We ran HISS + transition-state theory with a kT/h prefactor on a trivalent silicon defect bonded to three carbon atoms near the interface of SiO2 on the polar faces of 4H-SiC (0.8 Å into the 4H-SiC from interface 1, the Si face, (0001), of 4H-SiC against SiO2, total charge 0, reaction: Si• + NH3 → Si-NH2 + H) (remark: one path at one site in one model; an end point may not be fully relaxed; more than one step, with one saddle converged; not checked against measurements) and found that its log10(k_reverse [s⁻¹]) at 125 °C, incl. ZPE is 6.9 and its log10(k_reverse [s⁻¹]) at 400 °C, incl. ZPE is 9.6.
We ran r²SCAN + transition-state theory with a kT/h prefactor on regular network O atom close to the interface of amorphous HfO2 on amorphous In3GaZn2O8 (2.1 Å into the amorphous HfO2 from interface 2, total charge +1, reaction: O-H → H on another O, sought towards the channel's middle) (remark: one path at one site in one model; not checked against measurements) and found that its log10(k_reverse [s⁻¹]) at 125 °C, incl. ZPE is 8.1 and its log10(k_reverse [s⁻¹]) at 400 °C, incl. ZPE is 10.3.
We ran r²SCAN + transition-state theory with a kT/h prefactor on an unsaturated bond on a Si atom bonded to three O atoms, close to the interface of SiO2 on Si0.75Ge0.25(001) strained to match Si (3.6 Å into the amorphous SiO2 from interface 2, total charge 0, reaction: Si-Cl + H2O → Si-OH + HCl) (remark: one path at one site in one model; not checked against measurements) and found that its log10(k_reverse [s⁻¹]) at 125 °C, incl. ZPE is -5.2 and its log10(k_reverse [s⁻¹]) at 400 °C, incl. ZPE is 2.4.
When regular network O atom close to the interface of amorphous SiO2 on amorphous InGaZnO4 (5.6 Å into the amorphous SiO2 from interface 1, total charge +1, reaction: O-H → H on another O, sought towards the channel's middle) is calculated with HSE06 + transition-state theory with a kT/h prefactor (remark: one path at one site in one model; the products have a lower arrangement; not checked against measurements), the log10(k_reverse [s⁻¹]) at 125 °C, incl. ZPE is 6.7 and the log10(k_reverse [s⁻¹]) at 400 °C, incl. ZPE is 9.5.